Calculated properties

compound; symmetry; case; theory; remark; result
CsGaSe3; P21/c; point defect Sb_{Se}, 4e site at (0.05, 0.68, 0.86), most favorable growth conditions for the defect; r2SCAN+rVV10 with HSE06 band edges; further charges may be stable; "formation energy with Fermi level at valence band top (charge +1) 1.05 eV; formation energy with Fermi level at valence band top (charge 0) 1.93 eV; formation energy with Fermi level at valence band top (charge -1) 2.81 eV"
Al2TeSe2; I41md; Cr on Al's site; r2SCAN+rVV10 with HSE06 band edges; -; "unpaired electrons (charge +1) 2; unpaired electrons (charge 0) 3; unpaired electrons (charge -1) 4; unpaired electrons (charge -2) 5"
γ-LiBO2; -; point defect Mn_{Li}, at the chemical potential limit most favorable to the defect; r2SCAN with HSE06 band edges; further charges may be stable; "formation energy with Fermi level at valence band top (charge +3) -5.32 eV; formation energy with Fermi level at valence band top (charge +2) -5.04 eV; formation energy with Fermi level at valence band top (charge +1) -3.15 eV; formation energy with Fermi level at valence band top (charge 0) 3.65 eV; formation energy with Fermi level at valence band top (charge -1) 11.46 eV; formation energy with Fermi level at valence band top (charge -2) 18.66 eV"
LaMnIrGe2 (001) surface; I-4m2; terminated by a half layer of La, with Ge beneath; DFT (r2SCAN); -; surface energy 1.36 J/m2
rock salt MgO; -; Ga_{Mg}-Ti_{Mg} associate; PBE0; -; "metastable transition level above valence band (+1/0) 5.97 eV; metastable transition level above valence band (0/-1) 5.93 eV"
Ca3N2; R-3c; point defect N_{i}; r2SCAN with HSE06 band edges; -; "unpaired electrons (charge +1) 2; unpaired electrons (charge 0) 1; unpaired electrons (charge -1) 0.00"
Al7BN8 (001) surface; Cm; N-terminated, with Al2N beneath, from the bulk band edges; DFT (r2SCAN); -; electron affinity 1.47 eV
cubic perovskite CsHgF3 (100) surface; Pm-3m; terminated by a half layer of CsF, with HgF2 beneath; DFT (r2SCAN); -; tensile surface stress averaged over directions -0.2 N/m
SiS2; P21/c; point defect Mn_{Si}; r2SCAN+rVV10 with HSE06 band edges; -; emission width at 300 K (electron capture at charge 0) 0.43 eV
ZnS; -; B_{i} migration, zinc-blende, q = +3; CCSD(T) embedded in RPA+; this method missed its lab check; migration barrier (in all three dimensions) 1.14 eV
diamond cubic Si; Fd-3m; P on Si's site next to interstitial H; hybrid DFT (HSE06); -; "net spin moment (charge +2) 0 μB; net spin moment (charge 0) 0 μB"
SiSeS; C2/m; Mn on Si's site; r2SCAN+rVV10 with HSE06 band edges; -; "unpaired electrons (charge 0) 3; unpaired electrons (charge -1) 4; unpaired electrons (charge -2) 5"